[HSE06 on r²SCAN+rVV10 geometries] 1L CdCl2 on 1L ZrSe2 with parallel alignment and AbC-AbC stacking order, stacking listed bottom to top, anions in uppercase, layers strained to a common in-plane lattice constant (remark: not checked against measurements): calculated band gap = 1.22 eV
[HSE06 on r²SCAN+rVV10 geometries] monoclinic (P21/c) HfO2 with Si on 3.12% of the cation sites and Sn on 3.12% of the cation sites, stress-free, one quasi-random Hf30SiSnO64 cell (remark: not checked against measurements): calculated band gap (counting any defect levels) = 5.42 eV
[HSE06 on r²SCAN+rVV10 geometries] rocksalt-structured GaN with 4.17% of its cation sites taken by Mg and 2.08% by Ta, zero external stress, random alloy modelled by one Ga45Mg2TaN48 SQS (remark: this method missed its lab check): calculated band gap (counting any defect levels) = 1.93 eV
[HSE06 on r²SCAN+rVV10 geometries] polar o-ZrO2 co-doped on the cation sublattice with Y (6.25%) and W (3.12%), zero external stress, one special quasi-random Zr29Y2WO64 cell, domain-wall-free switching with interchange of the spacer and polar layers: calculated band gap (at the transition state) = 4.20 eV
[HSE06 on r²SCAN+rVV10 geometries] polar orthorhombic (Pca21) Hf0.5Zr0.5O2 with Ba on 3.12% of the cation sites and compensating vacancies on 1.56% of the O sites, (001) film at +1% biaxial strain, one quasi-random Zr16Hf15BaO63 cell, lowest unconstrained path found for polarization reversal in 32 formula units: calculated band gap (at the transition state) = 5.57 eV
[HSE06 on r²SCAN+rVV10 geometries] rocksalt-structured GaN with 8.33% of its cation sites taken by Mg and 8.33% by Sn, zero external stress, random alloy modelled by one Ga40Mg4Sn4N48 SQS (remark: this method missed its lab check): calculated band gap (counting any defect levels) = 2.22 eV
[HSE06 on r²SCAN+rVV10 geometries] lanthanum-doped wurtzite Zn0.67Mg0.33O (4.17% of the cation sites) with 2.08% compensating cation vacancies, zero external stress, random alloy modelled by one Zn29Mg16La2O48 SQS (remark: this method missed its lab check): calculated band gap (counting any defect levels) = 3.32 eV
[HSE06 on r²SCAN+rVV10 geometries] parallel bilayer PbBr2 (CdI2 prototype) in the eclipsed AA stacking AbC AbC, stacking order: bottom → top, anions: uppercase (remark: not checked against measurements): calculated band gap = 3.50 eV
[HSE06 on r²SCAN+rVV10 geometries] AlN in the NaCl (B1) structure containing 8.33% iron on the metal sites, zero external stress, random alloy modelled by one Al44Fe4N48 SQS (remark: this method missed its lab check; a structure wasn't relaxed in its final electronic state; an electronic state is unsure): calculated band gap (counting any defect levels) = 1.91 eV
[HSE06 on r²SCAN+rVV10 geometries] parallel AbC BccB stacking of a GaSe-prototype AlSe layer on a HfSe2 layer, stacking listed bottom to top, anions in uppercase, layers strained to a common in-plane lattice constant (remark: not checked against measurements): calculated band gap = 1.26 eV
[HSE06 on r²SCAN+rVV10 geometries] a (001) superlattice of anatase TiO2 and SnO2, 5 and 1 cation planes in turn, stress-free, space group I-4m2 (remark: not checked against measurements): calculated band gap = 3.62 eV
[DFT (LDA)] tetragonal P42/nmc HfO2 with Sc substituting 6.25% of the cation sites and charge-compensating vacancies on 1.56% of the O sites, -3% biaxial strain relative to the polar phase's (111) plane, lowest-energy orientation for this phase, one Hf30Sc2O63 SQS cell (remark: not checked against measurements; the tetragonal cell is distorted, and is tetragonal only on average): calculated band gap (counting any defect levels) = 3.88 eV
[DFT-r2SCAN] rocksalt-structured AlN with 8.33% of its cation sites taken by Li and 16.7% by Si, zero external stress, random alloy modelled by one Al36Si8Li4N48 SQS (remark: the same calculation in HSE06 missed its lab check): calculated band gap (counting any defect levels) = 3.91 eV
[HSE06 on r²SCAN+rVV10 geometries] one-layer CuBiP2Se6 sheet adopting the CuInP2S6 structure, polar-start relaxation, P pointing up (remark: not checked against measurements; another form is lower than the polar one): calculated band gap = 2.24 eV
[HSE06 on r²SCAN+rVV10 geometries] nitrogen-doped polar orthorhombic HfO2 (space group Pca2_1), N on 3.12% of anion sites, compensating V_O on 1.56% of O sites, (111) film, -2% biaxial strain, Hf32O61N2 supercell, uniform switching with polar and spacer layers exchanging roles: calculated band gap (at the transition state) = 4.77 eV
[HSE06 on r²SCAN+rVV10 geometries] polar o-Hf0.5Zr0.5O2 co-doped on the cation sublattice with Al (6.25%) and Ta (6.25%), Hf14Zr14Al2Ta2O64 SQS (one configuration), (001) film strained biaxially by -2%, collective polarization reversal, anions crossing the cation planes, Pbcm-mediated: calculated band gap (at the transition state) = 5.08 eV
[DFT (LDA)] polar Pca2₁ Hf0.25Zr0.75O2 containing La on 6.25% of cation sites together with compensating O-site vacancies on 1.56% of O sites, zero external stress, random alloy modelled by one Zr23Hf7La2O63 SQS (remark: not checked against measurements): calculated band gap (counting any defect levels) = 3.45 eV
[HSE06 on r²SCAN+rVV10 geometries] layered hexagonal (held flat) AlN with B on 4.17% of the cation sites and Lu on 4.17% of the cation sites, stress-free, one quasi-random Al44B2Lu2N48 cell (remark: this method missed its lab check): calculated band gap (counting any defect levels) = 4.12 eV
[HSE06 on r²SCAN+rVV10 geometries] (Zn, Sn) co-doped layered hexagonal GaN with 16.7% Zn and 16.7% Sn on the cation sites, layers held flat, zero external stress, random alloy modelled by one Ga32Zn8Sn8N48 SQS (remark: this method missed its lab check): calculated band gap (counting any defect levels) = 1.56 eV
[HSE06 on r²SCAN+rVV10 geometries] polar o-Hf0.5Zr0.5O2 co-doped on the cation sublattice with Sc (9.38%) and P (9.38%), stress-free, one Hf13Zr13Sc3P3O64 SQS, most favourable unconstrained ferroelectric reversal path identified in a cell of 32 f.u.: calculated band gap (at the transition state) = 5.28 eV
[HSE06 on r²SCAN+rVV10 geometries] a bilayer of GaSe-type GaInS2 (S-Ga-In-S from the bottom) in AbbA CaaC stacking, sites lettered from the bottom, anions in capitals (remark: not checked against measurements): calculated band gap = 2.32 eV
[DFT-HSE06] lithium- and gallium-codoped wurtzite ZnO, with 16.7% and 16.7% of cation sites occupied, respectively, zero external stress, random alloy modelled by one Zn32Li8Ga8O48 SQS (remark: this method missed its lab check): calculated band gap (counting any defect levels) = 2.26 eV
[DFT (LDA)] tetragonal P42/nmc Hf0.5Zr0.5O2 with K substituting 6.25% of the cation sites and charge-compensating vacancies on 4.69% of the O sites, zero external stress, random alloy modelled by one Hf15Zr15K2O61 SQS (remark: not checked against measurements; the tetragonal cell is distorted, and is tetragonal only on average): calculated band gap (counting any defect levels) = 4.02 eV
[DD-PBE0 on r²SCAN+rVV10 geometries] La/Sb co-substituted rutile TiO2 (1 La and 1 Sb per 16 f.u., each replacing one Ti), minimum-energy configuration among those examined, symmetry P1, at zero applied stress (remark: not checked against measurements; the rutile cell is partly reconstructed; the rutile cell can't hold a distortion that may lower it): calculated band gap = 3.21 eV